Simulation summary

1. CdZnCl4 in C2/m, +1.5% shear strain between [010] and [001]: PBE+D3(BJ) ⟨dNN⟩ 2.502 Å, shortest Cd–neighbor distance in the first coordination shell 2.614 Å, maximum distance from Cd to its first-shell neighbors 2.639 Å
2. SnSSe, isolated sheet, biaxial in-plane strain ε = +1%: GGA-PBEsol ⟨dNN⟩ 2.636 Å, geometric thickness (center to center of the outermost atoms) 3.036 Å, shortest S–neighbor distance in the first coordination shell 2.607 Å, maximum distance from S to its first-shell neighbors 2.607 Å
3. orthorhombic Ti2SiGe in Pmmm, -1.5% biaxial (001) strain at constant perpendicular cell length: GGA-PBEsol ⟨dNN⟩ 2.577 Å, shortest Si–neighbor distance in the first coordination shell 2.577 Å, maximum distance from Si to its first-shell neighbors 2.861 Å
4. tetragonal Ti2BaCaO6 in P4/mmm, constrained to the CaPbTi2O6 lattice: GGA-PBE ⟨dNN⟩ 2.105 Å, mean Ba-site bond distance (CN = 12) 2.829 Å